Computed values

Q: What does r2SCAN+D4 give for Na₂FrP (Pmmn, orthorhombic)?
A: The conduction-band effective mass is 0.12 m₀.

Q: What does r²SCAN give for BiNiZr (F4̄3m, cubic)?
A: The a-axis length is 6.240 angstrom, the volumetric mass density is 9.809 g/cc, the mean nearest-neighbour distance is 2.702 angstrom and the shortest interatomic distance is 2.702 angstrom.

Q: What does r²SCAN give for YCo2Ni2Sn6 (Fmm2)?
A: The volumetric mass density is 8.213 g/cc, the mean nearest-neighbour distance is 2.566 angstrom, the a-axis length is 9.447 angstrom, the unit-cell edge length b is 9.468 angstrom, the unit-cell edge length c is 9.371 angstrom and the average distance between Co and its 8 nearest neighbours is 2.617 angstrom.

Q: What does r2SCAN+SOC give for the (110) surface of WPd3Cu2 (P4/mmm) (3.9 Å film)?
A: The workfunction is 4.8 eV.

Q: What does WC give for platinum incorporated on the nickel sublattice (Pt_{Ni}) (next to 3 Sb) in Ni₂La₂SbP (P6̄m2, hexagonal) (substitution level 1/8)?
A: The density of electronic states g(E) within roughly 0.4 eV on either side of the Fermi level is 0.596 states/eV per atom.

Q: What does r²SCAN give for a neutral scandium-on-indium antisite defect (Sc_{In}) (site 3 of 3) in In₃Sc₂YN₆ (Pmm2, orthorhombic) (24 atoms/cell)?
A: The avg. 1NN radial relaxation around the defect (+ outward, − inward) is -0.051 angstrom and the max. displacement of host atoms is 0.069 angstrom.

Task: estimate the HSE result for a (112̄0) surface slab of ZnBeS₂ (~7 Å thick ({110} of the parent cubic lattice)).
Answer: conduction band minimum below the vacuum level 2.8 eV

Q: What does HLE16 give for FeLa₂LiO₆ (R3̄, rhombohedral) (remark: not the ground state)?
A: The largest on-site spin moment is 2.854 μ_B.

Q: What does GGA-PBEsol give for neutral interstitial nitrogen (Nᵢ) in GaCoFe₂ (P4/mmm, tetragonal) (32 atoms/cell)?
A: The density of electronic states g(E) within roughly 0.4 eV on either side of the Fermi level is 0.886 states/eV per atom, the spin polarisation near the Fermi level is -51.92 %, the net spin magnetisation per cell is 43.36 μ_B and the largest on-site spin moment is 2.416 μ_B.

Q: What does LDA give for a neutral scandium-on-indium antisite defect (Sc_{In}) in In₂Sc₃YN₆ (P3̄m1, trigonal) (36-atom supercell, referenced to the pure elements) (remark: doubtful: it includes the strain energy of another functional's geometry)?
A: The E_form is -4.3 eV.

Q: What does GGA-PBEsol give for La substituting for Ca (14-fold site) in Ca4AuAg2In (R-3m) (1 in 16)?
A: The density of electronic states g(E) within roughly 0.4 eV on either side of the Fermi level is 0.597 states/eV per atom.

Q: What does HSE give for a (112̄0)-oriented Ni₃CoFe₂ surface (P3̄m1, trigonal) (t_film = 4.9 Å) (remark: doubtful: it includes the strain energy of another functional's geometry)?
A: The surface energy per unit area is 1.7 J m-2.

Q: What does r²SCAN give for a neutral As vacancy (site 1 of 3) in Ga5AlP3As3 (P3m1) (36-atom cell) (remark: doubtful)?
A: The net spin magnetisation per cell is 1 μ_B.

Task: estimate the GGA-PBEsol result for the (100) surface of MgCd2S2Se (Imm2) (4.1 Å film).
Answer: conduction band minimum below the vacuum level 3.7 eV

Q: What does HSE give for a neutral V-on-Al antisite in VMoMnFeAl (R3m) (35-atom cell)?
A: The density of electronic states g(E) within roughly 0.4 eV on either side of the Fermi level is 0.389 states/eV per atom.

Task: estimate the HSE result for beta-Pt₃Nb.
Answer: density of electronic states g(E) within roughly 0.4 eV on either side of the Fermi level 0.328 states/eV per atom

Q: What does GGA-PBEsol give for cobalt incorporated on the nickel sublattice (Co_{Ni}) in NiFeZr₄ (I422, tetragonal) (substitution level 1/4)?
A: The substitution energy E_sub is 0.1 eV.

Task: estimate the r²SCAN result for a neutral vacant niobium site (Va_{Nb}) in Cu₂NbZr₃ (P4/mmm, tetragonal) (24 atoms/cell) (remark: doubtful: the result may have an error that comes from the set-up or the analysis).
Answer: avg. 1NN radial relaxation around the defect (+ outward, − inward) -0.025 angstrom

Q: What does HSE give for Ga₄Mo₃ (Immm, orthorhombic) (remark: doubtful: it includes the strain energy of another functional's geometry)?
A: The ΔEf is 0.1 eV/atom.

Q: What does HSE give for a (311)-oriented L12 Rh₃Nb surface (t_film = 5.8 Å)?
A: The density of electronic states g(E) within roughly 0.2 eV on either side of the Fermi level is 0.564 states/eV per atom.

Task: estimate the GGA-PBEsol result for TiPSe (Immm, orthorhombic).
Answer: Debye temperature from elastic constants 540.1 K

Task: estimate the vdW-DF-cx result for Nb₅Ta₃N₆ (Amm2, orthorhombic).
Answer: density of electronic states g(E) within roughly 0.4 eV on either side of the Fermi level 0.368 states/eV per atom

Task: estimate the HSEsol result for the (110) surface of TlInF3 (C2/m) (12.5 Å film).
Answer: calculated bandgap energy 3.4 eV

Task: estimate the r2SCAN+D3(BJ) result for a neutral vacant antimony site (Va_{Sb}) (3-fold site) in InSb₂Se₃ (P3̄m1, trigonal) (48-atom supercell, referenced to the pure elements).
Answer: E_form 1.8 eV